Simulation summary

crystal	space group	case	functional	remark	result
Zn8S3Se4Te	Pm	Sb substituting for S (site 1 of 3), 1 in 6	HLE16	doubtful: the moment doesn't fit the electron count, so bands are partly filled on this k-mesh	total spin magnetic moment of the cell 0.775 Bohr magnetons; highest spin moment of any atom 0.236 Bohr magnetons
Ni3Zn2O8	C2/m	S substituting for O (next to 3 Ni), 6.25% S	WC	-	total spin magnetic moment of the cell 2 Bohr magnetons; highest spin moment of any atom 0.449 Bohr magnetons
Al<sub>4</sub>Ga<sub>2</sub>InN<sub>7</sub>	R3m	neutral aluminum monovacancy (site 3 of 4), supercell size: 42 atoms	r2SCAN	doubtful: the moment doesn't fit the electron count, so bands are partly filled on this k-mesh	total spin magnetic moment of the cell 2.75 Bohr magnetons; highest spin moment of any atom 0.583 Bohr magnetons
calcite CaCO<sub>3</sub>	-	boron substituting for carbon, on 1 of 8 sublattice sites	r2SCAN	-	total spin magnetic moment of the cell 1 Bohr magnetons; highest spin moment of any atom 0.231 Bohr magnetons
CdBaOSe	P6<sub>3</sub>mc	indium substituting for cadmium, on 1 of 8 sublattice sites	PBEsol	doubtful: the moment doesn't fit the electron count, so bands are partly filled on this k-mesh	total spin magnetic moment of the cell 0.555 Bohr magnetons; highest spin moment of any atom 0.049 Bohr magnetons
GaCo<sub>3</sub>	Fm-3m	iridium substituting for cobalt (next to 8 Co), on 1 of 24 sublattice sites	GAM	doubtful	total spin magnetic moment of the cell 36.75 Bohr magnetons
AgRbO<sub>2</sub>	C2/c	nitrogen substituting for oxygen, on 1 of 16 sublattice sites	r2SCAN	-	total spin magnetic moment of the cell 1 Bohr magnetons; highest spin moment of any atom 0.801 Bohr magnetons
InAsS4	I-4	Ge substituting for As, 1 in 5	WC	-	total spin magnetic moment of the cell 0.952 Bohr magnetons; highest spin moment of any atom 0.136 Bohr magnetons
eulytite-type Bi<sub>4</sub>Ge<sub>3</sub>O<sub>12</sub>	-	palladium substituting for germanium, on 1 of 6 sublattice sites	r2SCAN	-	total spin magnetic moment of the cell 2 Bohr magnetons; highest spin moment of any atom 0.733 Bohr magnetons
Cs2ZnS2	Ibam	Ba substituting for Cs, 1 in 12	PBEsol	doubtful: the moment doesn't fit the electron count, so bands are partly filled on this k-mesh	total spin magnetic moment of the cell 0.889 Bohr magnetons; highest spin moment of any atom 0.114 Bohr magnetons
VCaRbCl<sub>6</sub>	P312	neutral native calcium interstitial, supercell size: 27 atoms	PBEsol+SOC	-	total spin magnetic moment of the cell 7.999 Bohr magnetons; highest spin moment of any atom 2.353 Bohr magnetons; largest magnitude of the atomic orbital moment μ<sub>L</sub> 0.078 Bohr magnetons
InPt<sub>2</sub>Ti<sub>2</sub>Sb	I-42d	neutral antisite titanium on the platinum sublattice, supercell size: 24 atoms	rev-vdW-DF2	-	total spin magnetic moment of the cell 3.949 Bohr magnetons; highest spin moment of any atom 1.159 Bohr magnetons
ordered In<sub>0.25</sub>Ga<sub>0.75</sub>S	R3m	neutral antisite indium on the sulfur sublattice (site 2 of 4), supercell size: 32 atoms	PBEsol+D3	doubtful: the moment doesn't fit the electron count, so bands are partly filled on this k-mesh	total spin magnetic moment of the cell 0.571 Bohr magnetons; highest spin moment of any atom 0.103 Bohr magnetons
Hg<sub>7</sub>Se<sub>2</sub>Te<sub>5</sub>	P1	vanadium substituting for mercury (site 5 of 7), on 1 of 14 sublattice sites	r2SCAN	doubtful: the moment doesn't fit the electron count, so bands are partly filled on this k-mesh	total spin magnetic moment of the cell 2.889 Bohr magnetons; highest spin moment of any atom 2.418 Bohr magnetons
rock-salt PbSe	-	nickel substituting for lead, on 1 of 16 sublattice sites	r2SCAN	-	total spin magnetic moment of the cell 2 Bohr magnetons; highest spin moment of any atom 1.403 Bohr magnetons
CaSeO3	P21/c	In substituting for Se, 1 in 8	PBEsol	-	total spin magnetic moment of the cell 1 Bohr magnetons; highest spin moment of any atom 0.314 Bohr magnetons